DFT results

[HSE06//r2SCAN+rVV10] structurally rearranged fluorine-bearing amorphous SiO2 that has adsorbed 4.1 HF molecules per square nanometer, 1.45 nm² cell (remark: a rebuilt layer, which a real surface needn't reach; one patch of a glass that a learned potential made): shift of the vacuum level from the unmodified surface (against the potential deep in the slab) = -0.03 eV
[rev-vdW-DF2] hydroxylated m-HfO2(-111) (2.3 terminal OH and 2.3 μ-OH per nm²), band of the bend of OH bonded to Hf (one mode per cell) at the reacting site before the step O-H* + TiCl4 → O-TiCl3* + HCl, 1.3 nm² cell (remark: such values missed their lab check in r2SCAN+rVV10): harmonic wavenumber = 682 cm-1
[r2SCAN+rVV10] H-Si(100) surface (2×1, 1 H on each dimer atom), etch step (*Si)2(*SiH)Si• + Cl2(g) → (*Si)2(*SiH)SiCl + Cl(g) (the dangling bond taking Cl from Cl2), 1.18 nm² cell (remark: this method missed its lab check on barriers; semilocal DFT tends to lower or remove radicals' barriers; without the halogen atom's spin-orbit coupling): transition-state energy (relative to the separated reactants) = -0.19 eV
[PBEsol on rescaled r2SCAN geometries] hexagonal Ru [P6_3/mmc], pair of substitutional Al and P atoms on the Ru sublattice, 96-site supercell, 2.90 Å apart, on lattice sites 2.65 Å apart, sharing 2 host neighbours (remark: the same calculation in r2SCAN missed its lab check on indium's pairs in Cu and Ag; the interaction reaches far, so further shells and periodic images may matter): binding energy (positive if they attract) = 0.143 eV
[r2SCAN + T-matrix] zinc-blende InAs [F-43m], Al on In's site, neutral (remark: not checked against measurements; the host's gap nearly or wholly closes in this functional): lowest resonant phonon-scattering frequency (sharp or broad, from the scattering phase shifts) = 2.5 THz
[ωB97M-V/SMD//B3LYP-D4 with no outer waters and a literature proton hydration energy] loss of H⁺ and H2O from [Sr(NO3)(H2O)8]⁺ to give [Sr(NO3)(OH)(H2O)6] in water, ligand, in any protonation state: nitrate (remark: this method missed its lab check; the method's mean absolute error on like measurements is 4.1 log units): pKa at 25 °C = 17.9, standard Gibbs energy of reaction at 25 °C = 102.0 kJ/mol
[r2SCAN on r2SCAN+rVV10 geometries] bare θ-TaN(0001), ending in Ta, surface Ta atom (bonded to 3 N, and to 2 Cl of the adsorbate; level with the adsorbate-free surface's top heavy atom; one of 2 alike) beside reacted MoCl5 (split into Cl2Mo (on Ta) and 3 × Cl (on Ta)), coverage 1.12 per nm² (remark: the surface is metastable, as it has a lower form; other products may be lower): Bader charge of Ta (ground state) = 1.07 e, Bader charge of Ta (with the core hole, counting its charge) = 0.50 e
[r2SCAN+rVV10] bare monoclinic ZrO2(-111), reaction GaMe3 → GaMe2* + Me* (dissociative adsorption), 1.33 nm² cell (remark: the saddle may be that of another motion): change in the cell's outward dipole (at the transition state, from the surface before the step) = 0.12 e Å